First-principles data

Crystal  Symmetry  Method  Bulk modulus [GPa]
SnIn2CdO6  R-3, rhombohedral  PBEsol  133
BiSbS2Te  Cm, monoclinic  PET-OMAD-S+D3(BJ) (machine-learned potential)  47